Simulation summary

| formula | case | functional | remark | result |
|---|---|---|---|---|
| monoclinic hafnium(IV) oxide | vacancy on the oxygen sublattice paired with an indium-on-hafnium substitution, oxygen site having 3 hafnium neighbours, mean distance 2.08 Å, excess of spin-up over spin-down worth 0 μB at charge +1 and 1 μB at charge 0 | DFT-r2SCAN | one charge is never the lowest (negative U); such values missed their lab check | relaxation energy (charge +1, from the geometry of charge 0) 1.33 eV; Huang Rhys factor (charge +1, from the geometry of charge 0) 52; effective phonon energy (charge +1, along the +1/0 configuration coordinate) 22 meV; relaxation energy (charge 0, from the geometry of charge +1) 1.28 eV; Huang Rhys factor (charge 0, from the geometry of charge +1) 50; effective phonon energy (charge 0, along the +1/0 configuration coordinate) 22 meV |
| alpha-trisilicon tetranitride | cadmium-on-silicon substitution, Wyckoff position 6c, coordinated by 4 N at an average distance of 1.73 Å | r2SCAN with HSE06 band edges + a polaron self-interaction correction | a charge may not be stable; the host's gap may be too narrow | transition level above valence band (-1/-2) 1.85 eV; transition level below conduction band (-1/-2) 4.28 eV |
| gaseous Hf(SH)4 | - | PBE0-D3(BJ) | - | dipole moment 0.00 D; HOMO energy -7.91 eV; calculated HOMO-LUMO gap 5.83 eV; zero-point energy 90.7 kJ/mol; standard entropy at 298 K 441 J/(mol K); harmonic wavenumber of the strongest infrared band 344 cm-1 |
| diamond (carbon) | substitutional nickel impurity, 1 × 10²⁰ cm⁻³ defects in the +1 charge state, 1 unpaired electron each, excluding scattering by free carriers | HSE06 (partly with r2SCAN force constants) + T-matrix and Boltzmann transport | the same calculation in r2SCAN missed its lab check on dopants that give free carriers; leaves out scattering by the defect's spin or reorientation; rough, as its spin state depends on the k-points; rough, as a distortion around the defect is nearly unstable | lattice thermal conductivity at 300 K (with only the defect's mass change) 731 W/(m K); lattice thermal conductivity at 300 K (with only the defect's force-constant change) 377 W/(m K) |
| ligand-exchange equilibrium [Cu(H2O)6]²⁺ + C4H13N3 ⇌ [Cu(C4H13N3)(H2O)2]²⁺ + 4 H2O in water | ligand, in any protonation state: diethylenetriamine | ωB97M-V/SMD//B3LYP-D4 with no outer waters | this method missed its lab check; the method's mean absolute error on like measurements is 8.1 log units | log10 of the binding constant at 25 °C 28.8; standard Gibbs energy of reaction at 25 °C -164.7 kJ/mol |
| Si(100)-(2×1), with one OH and one H on each dimer, and every OH on the same side of the row | O atom (in Cl2MoO2; bonded to Mo) of reacted MoO2Cl2 (inserted into a surface Si-Si bond), coverage 0.85 per nm² | r2SCAN on r2SCAN+rVV10 geometries | other products may be lower | Bader charge of O (ground state) -0.72 e |
| wurtzite AlN with Mg on 4.17% of the cation sites and Ta on 2.08% of the cation sites | stress-free, one quasi-random Al45Mg2TaN48 cell, uniform polarization reversal through the layered hexagonal structure | r2SCAN+rVV10 | - | mean travel of the anions relative to the cations 1.170 Å; effective charge of an anion over its travel -2.97 e |
| the reaction H2* → 2 H* on Ru(10-15) precovered with 5.9 C2H5 per nm² | 1.35 nm² cell | RPBE//rev-vdW-DF2 | the layer rearranges into a lower form than its reference; the barrier may be too high, as the path starts above the reactants' lowest state; counts from the reactant's rearranged layer; the top may be too high, as its layer is in a higher form than the reactant's; the search may have missed a lower arrangement of the layer | reverse activation barrier from the separately adsorbed products 1.68 eV |